Calculations on electrons in Rb2ZrF6 [P-3m1] with r2SCAN+SOC (remark: The electrons are so heavy that they may hop rather than move in bands, which the calculation assumes) yield a maximum PF/τ at 300 K of 7.4 ×10¹⁰ W/(m K² s), a maximum PF/τ at 600 K of 8.9 ×10¹⁰ W/(m K² s) and a maximum PF/τ at 900 K of 7.4 ×10¹⁰ W/(m K² s). With r²SCAN, we obtain for CdAl₄As₄S [R3m, rhombohedral] a root mean square atomic displacement (Cd, ∥ c, 298 K) of 0.106 Å, a u_rms of Cd perpendicular to c at 298 K of 0.127 Å, a root mean square atomic displacement (Al, ∥ c, 298 K) of 0.092 Å, a u_rms of Al perpendicular to c at 298 K of 0.092 Å, a root mean square atomic displacement (As, ∥ c, 298 K) of 0.088 Å and a u_rms of As perpendicular to c at 298 K of 0.085 Å. Calculations on CaCu₂Ge₂ [I4/mmm, tetragonal] with r²SCAN yield a room-temperature resistivity of 10.0 micro-ohm cm. Calculations on HfTi₂Pt₄Sb₄ [I4̄2m, tetragonal] with r²SCAN yield a root mean square atomic displacement (Sb, ∥ c, 298 K) of 0.071 Å and a u_rms of Sb perpendicular to c at 298 K of 0.072 Å. With r²SCAN, we obtain for LaSnF₇ [P2₁/c, monoclinic] an rms displacement of La along the a axis at 298 K of 0.080 Å, a b-axis RMS displacement of La at 298 K of 0.087 Å, a root mean square atomic displacement (La, ∥ c, 298 K) of 0.085 Å, an rms displacement of Sn along the a axis at 298 K of 0.086 Å, a b-axis RMS displacement of Sn at 298 K of 0.088 Å and a root mean square atomic displacement (Sn, ∥ c, 298 K) of 0.081 Å. Calculations on conduction-band electrons in CaZrTeO₆ [P3̄1c, trigonal] with r2SCAN+SOC yield a S (600 K, doping 1e+18 cm⁻³) of -654 μV/K, a S (600 K, doping 1e+19 cm⁻³) of -456 μV/K, a S (600 K, doping 1e+20 cm⁻³) of -261 μV/K and a S (600 K, doping 1e+21 cm⁻³) of -82 μV/K. With HSE06+SOC, we obtain for electrons in SrHfGeO5 [C2/c] a S (300 K, doping 1e+18 cm⁻³) of -387 μV/K, a S (300 K, doping 1e+19 cm⁻³) of -198 μV/K and a S (300 K, doping 1e+20 cm⁻³) of -61 μV/K. With r²SCAN, we obtain for Fe₄Al₃Si [P4/mmm, tetragonal] a highest phonon frequency ω_max of 427 cm⁻¹, a centroid of the phonon DOS of 271 cm⁻¹, a Debye temperature θ_D from the average phonon frequency of 519 K, a widest phononic band gap of 0 cm⁻¹, a zero-point energy (ZPE) of 50.3 meV per atom and a mass-specific isochoric heat capacity at 298 K of 0.516 J g⁻¹ K⁻¹. With r2SCAN+rVV10 and r2SCAN, we obtain for AgZnGaTe3 [Cm] a Froehlich coupling parameter of the electron polaron of 0.149, an E_b (electron polaron) of 3.6 meV, a polaron effective mass m*_p (electron) of 0.092 m₀, an α_h of 0.483, an E_b (hole polaron) of 12 meV and a mean LO phonon frequency ω_LO of 24 meV. Calculations on Na₅TlF₈ [I4̄, tetragonal] with r²SCAN yield a highest phonon frequency ω_max of 429 cm⁻¹, a highest zone-centre LO frequency of 429 cm⁻¹, a centroid of the phonon DOS of 222 cm⁻¹, a Debye temperature θ_D from the average phonon frequency of 427 K, a widest phononic band gap of 0 cm⁻¹ and a zero-point energy (ZPE) of 41.4 meV per atom. With r2SCAN+U and HSE06, we obtain for Ba₃MnTa₂O₉ [P3̄m1, trigonal] a strongest IR peak position of 178 cm⁻¹, an infrared intensity I_IR of the strongest IR-active phonon of 5513 km/mol, a total integrated IR intensity of 16890 km/mol and a highest infrared-active longitudinal optical mode frequency of 816 cm⁻¹. Calculations on AsSF [P2₁/m, monoclinic] with r2SCAN and r2SCAN+rVV10 yield a clamped-ion dielectric permittivity ε(∞) of 4.50, a lattice contribution to the permittivity ε_latt of 1.97, a RI of 2.12, a birefringence Δn of 0.765, a below-gap reflectance of 0.129 and an α_el of 7.95 Å³ per formula unit.